{"compound": "YBr3", "system": "neutral Br vacancy (V_Br) in a sheet, 32-atom cell", "method": "LDA", "total magnetization of the cell [μB]": 0.999}
{"compound": "(11-20) LiLa2TaO6 surface", "space_group": "R-3, No. 148", "system": "8.5 Å film", "method": "HSE06", "remark": "doubtful: the cells may differ in a second way, such as a distortion that only some of them made, so their differences needn't come from the stated change", "computed energy gap [eV]": 5.2}
{"compound": "AuSb", "space_group": "Fm-3m, No. 225", "method": "HSE06", "D(E) averaged from about 0.4 eV below to about 0.4 eV above E_F [states/eV per atom]": 0.418}
{"compound": "GeAs2", "space_group": "Pbam, No. 55", "system": "two-dimensional structure, 2 layers", "method": "HSEsol", "computed energy gap [eV]": 1.3, "expt.": "bulk GeAs2 (orthorhombic GeAs2 type, Pbam): band gap 1.06 eV"}